DFT results

At the MS2 level, hafnium titanate in P-421m (+0.8% isotropic strain within the (001) plane) shows a calculated lowest direct band-gap energy E_dir of 2.749 eV.
According to HSE06+D3(BJ), tungsten(VI) chloride in P-31m has a calculated lowest direct band-gap energy E_dir of 2.587 eV.